Calculated properties

Within r2SCAN+SOC, orthorhombic SrZnGa$_{2}$ (001) (Cmcm, no. 63) (6.7 Å film) (remark: doubtful) is found to have a density of states within about 0.2 eV of the Fermi level of 0.375 states/eV per atom.